r2SCAN ΔSCF run on amorphous InGaZnO_x (In/Ga/Zn molar ratio 1/4/1), Ga atom (neighbours O at 1.81, 1.85 and 1.87 Å; H at 1.63 Å; nearest metal Ga at 3.00 Å; 1.63 Å from the defect) at an O vacancy holding two H (charge +2; as one H on metal and a hydroxyl; the missing O was bonded to 3 Ga and 1 Zn; nearest metals Ga at 1.8 Å, Ga at 2.0 Å, Ga at 2.4 Å, Zn at 2.7 Å and Ga at 3.5 Å) (remark: not checked against measurements; a learned potential made the glass; without the cell's charged background, about 0.2 eV higher per unit of positive charge) finished: ΔEB(Ga 2p) with respect to the pristine-film Ga average = 0.00 eV
LAK ΔSCF on r2SCAN geometries run on amorphous InGaZnO_x (In/Ga/Zn molar ratio 1/2/1), Ga atom (with a share of the trapped electrons; neighbours O at 1.86, 1.87 and 1.89 Å; nearest metal Ga at 2.49 Å; 5.09 Å from the defect) at interstitial H (charge -1; as a hydroxyl; nearest metals Zn at 2.3 Å, Ga at 2.6 Å, In at 2.7 Å, In at 2.7 Å and In at 2.8 Å) (remark: not checked against measurements; a learned potential made the glass; metals trap two of the electrons, and in HSE06 such forms are almost never as stable as charge +1; includes a lasting rearrangement of the glass; without the cell's charged background, about 0.2 eV higher per unit of positive charge) finished: ΔEB(Ga 2p) with respect to the pristine-film Ga average = -0.61 eV
HSE06 ΔSCF on r2SCAN geometries run on a-InGaO (In:Ga = 1:5), Ga atom (neighbours O at 1.85, 1.87 and 1.89 Å; H at 1.56 Å; nearest metal Ga at 3.05 Å; 1.56 Å from the defect) at an O vacancy holding one H (charge -1; as H on metal; the missing O was bonded to 1 In and 2 Ga; nearest metals Ga at 1.7 Å, In at 1.8 Å, Ga at 2.2 Å, Ga at 3.2 Å and Ga at 3.3 Å) (remark: not checked against measurements; a learned potential made the glass; metals trap two of the electrons, and in HSE06 such forms are almost never as stable as charge +1; without the cell's charged background, about 0.2 eV higher per unit of positive charge) finished: ΔEB(Ga 2p) with respect to the pristine-film Ga average = -0.03 eV
HSE06 ΔSCF on r2SCAN geometries run on amorphous form of InGaZnO₄, Ga atom (with a share of the trapped electrons; neighbours O at 1.85, 1.85 and 2.03 Å; nearest metal Ga at 2.49 Å; 1.55 Å from the defect) at an O vacancy holding one H (charge -1; as H on metal; the missing O was bonded to 2 Ga and 1 Zn; nearest metals Ga at 1.5 Å, Ga at 1.5 Å, Zn at 2.0 Å, Zn at 3.8 Å and In at 3.8 Å) (remark: not checked against measurements; a learned potential made the glass; metals trap two of the electrons, and in HSE06 such forms are almost never as stable as charge +1; without the cell's charged background, about 0.2 eV higher per unit of positive charge) finished: ΔEB(Ga 2p) with respect to the pristine-film Ga average = -0.56 eV
r2SCAN ΔSCF run on amorphous In-Ga-Zn oxide (In:Ga:Zn = 3:2:1), Ga atom (neighbours O at 1.82, 1.83, 1.84 and 1.93 Å; nearest metal In at 3.10 Å; 2.08 Å from the defect) at an O vacancy (charge +2; the missing O was bonded to 1 In, 1 Ga and 1 Zn; nearest metals Ga at 2.1 Å, Zn at 2.1 Å, In at 2.2 Å, Ga at 3.1 Å and Ga at 3.3 Å) (remark: not checked against measurements; a learned potential made the glass; without the cell's charged background, about 0.2 eV higher per unit of positive charge) finished: ΔEB(Ga 2p) with respect to the pristine-film Ga average = 0.54 eV
HSE06 ΔSCF on r2SCAN geometries run on beta-Ga₂O₃ in C2/m, monoclinic, (F_O–Ge_Ga) defect complex, charge 0, on the O site with 3 Ga at 1.84 to 1.94 Å and the Ga site with 4 O at 1.84 to 1.87 Å, atom: Ga with 1 F at 1.84 Å and 5 O at 1.87 to 2.21 Å, 1.8 Å from the defect (remark: such values missed their lab check, which had only other elements) finished: Ga 2p BE shift referenced to the same crystallographic site in the pristine host = 0.19 eV, Ga 2p XPS chemical shift vs. the mean of all gallium sites in the defect-free crystal = 0.15 eV
r2SCAN ΔSCF run on amorphous InGaZnO_x (In/Ga/Zn molar ratio 1/3/6), Ga atom (neighbours O at 1.79, 1.90, 1.91 and 1.94 Å; nearest metal Ga at 2.81 Å; 2.4 Å from the defect) at an O vacancy (charge +2; the missing O was bonded to 1 Ga and 2 Zn; nearest metals Zn at 1.8 Å, Ga at 2.4 Å, Zn at 2.5 Å, Zn at 2.7 Å and Ga at 2.8 Å) (remark: not checked against measurements; a learned potential made the glass; includes a lasting rearrangement of the glass; without the cell's charged background, about 0.2 eV higher per unit of positive charge) finished: ΔEB(Ga 2p) with respect to the pristine-film Ga average = 0.68 eV
r2SCAN ΔSCF run on amorphous InGaZnO_x (In/Ga/Zn molar ratio 2/3/1), Ga atom (with a share of the trapped electrons; neighbours O at 1.87, 1.90 and 1.94 Å; nearest metal Ga at 2.44 Å; 1.76 Å from the defect) at an O vacancy (charge 0; the missing O was bonded to 1 In and 2 Ga; nearest metals Ga at 1.7 Å, Ga at 1.8 Å, In at 2.6 Å, In at 3.2 Å and Zn at 3.5 Å) (remark: not checked against measurements; a learned potential made the glass) finished: ΔEB(Ga 2p) with respect to the pristine-film Ga average = -0.40 eV
HSE06 ΔSCF on r2SCAN geometries run on a-InGaO (In:Ga = 3:1), Ga atom (with a share of the trapped electrons; neighbours O at 1.88, 1.88 and 2.00 Å; nearest metal In at 2.67 Å; 1.7 Å from the defect) at an O vacancy holding one H (charge -1; as H on metal; the missing O was bonded to 3 In and 1 Ga; nearest metals Ga at 1.7 Å, In at 1.9 Å, In at 2.4 Å, In at 2.5 Å and In at 3.6 Å) (remark: not checked against measurements; a learned potential made the glass; it may ionize in a larger cell; metals trap two of the electrons, and in HSE06 such forms are almost never as stable as charge +1; without the cell's charged background, about 0.2 eV higher per unit of positive charge) finished: ΔEB(Ga 2p) with respect to the pristine-film Ga average = -0.37 eV
PBEsol ΔSCF on HSE06 geometries run on Al₂O₃ on (0001)-oriented GaN, Ga atom (bonded to 2 N at 1.97 to 2.00 Å, 1 O at 2.19 Å and 1 Al at 2.52 Å; 2.1 Å from the defect's centre; 0.6 Å into the GaN from the interface at the Ga face (0001) of GaN) at an N vacancy (charge +1; 1.5 Å into the GaN from the interface at the Ga face (0001) of GaN) in a stack (remark: atoms' shifts narrowly missed their lab check; one small model of the interface; the glass has partly ordered; includes a wider rearrangement of the stack; atoms move off their sites) finished: Ga 2p CLS vs. the mean BE in the defect-free GaN interior = 0.35 eV, ΔE_init(Ga 2p) relative to the mean binding energy inside defect-free GaN = 0.43 eV, final-state shift ΔE_fin(Ga 2p) relative to the defect-free GaN interior mean = -0.08 eV
HSE06 ΔSCF on r2SCAN geometries run on a-GaZnO (Ga:Zn = 2:1), Ga atom (with a share of the trapped electrons; neighbours O at 1.89, 1.91 and 1.97 Å; nearest metal Ga at 2.53 Å; 3.12 Å from the defect) at an O vacancy holding one H (charge -1; as H on metal; the missing O was bonded to 2 Ga and 1 Zn; nearest metals Ga at 1.8 Å, Ga at 1.9 Å, Ga at 3.1 Å, Ga at 3.1 Å and Zn at 3.3 Å) (remark: not checked against measurements; a learned potential made the glass; metals trap two of the electrons; without the cell's charged background, about 0.2 eV higher per unit of positive charge) finished: ΔEB(Ga 2p) with respect to the pristine-film Ga average = -0.40 eV
r2SCAN ΔSCF run on a-InGaO (In:Ga = 2:1), Ga atom (neighbours O at 1.85, 1.87 and 1.87 Å; H at 1.58 Å; nearest metal Ga at 2.88 Å; 1.58 Å from the defect) at interstitial H (charge -1; as H on metal; nearest metals Ga at 1.6 Å, In at 2.3 Å, In at 2.9 Å, In at 3.5 Å and In at 3.6 Å) (remark: not checked against measurements; a learned potential made the glass; usually not the lowest form at this charge; includes a lasting rearrangement of the glass; without the cell's charged background, about 0.2 eV higher per unit of positive charge) finished: ΔEB(Ga 2p) with respect to the pristine-film Ga average = -0.23 eV